DFT results

ordered PdGe0.5Si0.5 in Pmn2_1 by r2SCAN meta-GGA => ε2^inter(0.5 eV) 51, ε2^inter(0.75 eV) 29, ε2^inter(1 eV) 23, ε2^inter(1.25 eV) 18, ε2^inter(1.5 eV) 18, ε2^inter(2 eV) 20
Zr6NbZn5 in Immm by r2SCAN meta-GGA => ε2^inter(3 eV) 19, ε2^inter(5 eV) 7.7